{"compound": "Pt3Ag7", "space_group": "Amm2", "method": "r2SCAN meta-GGA", "imaginary dielectric function ε2 (interband only) at 0.5 eV": 73, "imaginary dielectric function ε2 (interband only) at 0.75 eV": 43, "imaginary dielectric function ε2 (interband only) at 1 eV": 40, "imaginary dielectric function ε2 (interband only) at 1.25 eV": 27, "imaginary dielectric function ε2 (interband only) at 1.5 eV": 20, "imaginary dielectric function ε2 (interband only) at 2 eV": 17}
{"compound": "ScPt₈", "space_group": "I4/mmm", "method": "r2SCAN meta-GGA", "imaginary dielectric function ε2 (interband only) at 3 eV": 16, "imaginary dielectric function ε2 (interband only) at 5 eV": 6.8}